Calculations on SrCaPdNiAs4 [No. 1] (ε_[100] = +1%, uniaxial) with MACE-MPA-0 (machine-learned potential) yield an average volume per atom of 20.8 A^3/atom. With MACE-MPA-0+D3(BJ) (machine-learned potential), we obtain for In2Al3PAs4 [No. 44] (+2% isotropic strain within the (001) plane) a ΔE vs. the undeformed cell of 4.470 meV/atom and an average in-plane normal stress (+ tensile, − compressive) of 1.446 GPa. Calculations on TiHfCr [Imma] with DFT-PBEsol yield an average volume per atom of 16.0 A^3/atom. With r2SCAN+D3(BJ), we obtain for C5H4N2Se2 [No. 11] (-1% isotropic strain within the (010) plane) an a of 6.740 angstrom, a b lattice parameter of 5.655 angstrom, a c-axis length of 8.119 angstrom, a ρ_calc of 2.751 g cm⁻³, an average nearest-neighbor distance of 1.258 angstrom and a shortest H nearest-neighbour distance of 1.027 angstrom. With SevenNet-0 (machine-learned potential), we obtain for Sc2AsSbO8 [Cmmm] an E_f of -2.26 eV atom⁻¹. Calculations on CaMg6Lu [No. 187] with MACE-MPA-0 (machine-learned potential) yield a softest optical mode frequency at q = 0 (negative if unstable) of 50.12 cm-1. Calculations on Zr5Au4Co [No. 123] with SevenNet-l3i5 (machine-learned potential) yield an elastic stiffness c11 of 135.3 GPa, an elastic stiffness c12 of 106.4 GPa, an elastic stiffness c13 of 133.2 GPa, an elastic stiffness c33 of 173.2 GPa and an elastic stiffness c44 of -20.76 GPa. Calculations on Cu5Fe [No. 65] with WC yield a DOS within ~0.2 eV of E_F of 0.776 states/eV per atom, a DOS spin polarization near E_F of -63.84 % and a largest atomic spin magnetic moment of 2.669 Bohr magnetons. With DFT-PBEsol, we obtain for Cd2AsCl [No. 160] an average volume per atom of 28.8 A^3/atom. Calculations on Ir7Sn [No. 225] (ε_[110] = +1.6%, uniaxial) with HSE12 yield a DOS within ~0.2 eV of E_F of 0.449 states/eV per atom. With WC, we obtain for TaTi2SiC4 [No. 156] a DOS within ~0.2 eV of E_F of 0.353 states/eV per atom. Calculations on Al2SnTe [No. 122] with DD-r2SCANH yield a theoretical lowest direct bandgap of 1.771 eV. With RS-DDH, we obtain for SrPbBi4O8 [No. 8] a theoretical bandgap of 3.34 eV. Calculations on Ti2Ag [I4/mmm] with r2SCAN+rVV10 yield a DOS within ~0.2 eV of E_F of 0.606 states/eV per atom and a mean Fermi velocity ⟨v_F⟩ of 3.664 10⁵ m/s. With HISS, we obtain for Ti3Sn [No. 221] (remark: doubtful) a mean Fermi velocity ⟨v_F⟩ of 2.886 10⁵ m/s. Calculations on Sr2In2Se5 [No. 46] with DFT-PBEsol yield a theoretical lowest direct bandgap of 0.302 eV. With HSE12, we obtain for WAu3 [No. 59] a theoretical bandgap of 0.00 eV. Calculations on CuAl6Sb2 [P-62m] with DFT-PBEsol yield an average volume per atom of 19.1 A^3/atom. With MACE-MPA-0 (machine-learned potential), we obtain for InAl3Sb3As [No. 156] a softest optical mode frequency at q = 0 (negative if unstable) of 34.79 cm-1. With WC, we obtain for CaCoSb2 [No. 129] (at 6 gigapascals) a net spin moment of 0.14 μB per atom. With rev-vdW-DF2, we obtain for Al2Sn2TeSe [P2/m] an average volume per atom of 30.8 A^3/atom. Calculations on Sr3Al2Cd4 [No. 12] with BEEF-vdW yield a DOS within ~0.2 eV of E_F of 0.508 states/eV per atom. With MACE-MPA-0+D3(BJ) (machine-learned potential), we obtain for YLuMg2P2O2 [No. 10] a softest optical mode frequency at q = 0 (negative if unstable) of 81.45 cm-1. With hybrid DFT (HSE06), we obtain for HfZrPt2AlBi [No. 82] (ε_[001] = +2%, uniaxial) a theoretical bandgap of 1.20 eV. When Y2S3 (monoclinic, P21/m) is measured, the band gap is 2.58 eV. Calculations on Y2S3 [Fddd] with DFT-PBEsol yield a theoretical bandgap of 1.59 eV. Calculations on Ti3Mo5 [No. 123] (-2.4% isotropic strain within the (110) plane) with DFT (r2SCAN) yield an average volume per atom of 15.4 A^3/atom. Calculations on In3GaAl2As5P [No. 8] with LAK yield a CBM effective mass of 0.08 m0. With RPA@r2SCAN, we obtain for KIrS2 [R-3m] an E_f of -0.90 eV atom⁻¹. Calculations on NiSb2Se6 [No. 12] with rVV10 (remark: without LO-TO splitting) yield a highest-frequency Γ mode without LO–TO splitting of 260 cm-1. With DFT-PBEsol, we obtain for BaSc2HfO6 [P4/mmm] a CBM effective mass of 0.58 m0. With PET-OMat-S (machine-learned potential), we obtain for Sr2LaInTe4 [No. 10] (remark: without LO-TO splitting) a highest-frequency Γ mode without LO–TO splitting of 138 cm-1. Calculations on Co2Al2Si [No. 164] with hybrid DFT (HSE06) yield an elastic stiffness c33 of 318.8 GPa, an elastic stiffness c44 of 118.3 GPa, a ν_H of 0.258, a longitudinal wave speed c_L in a polycrystal of 7.745 km/s, an isotropic aggregate V_S of 4.424 km/s and a θ_D^el of 630.8 K.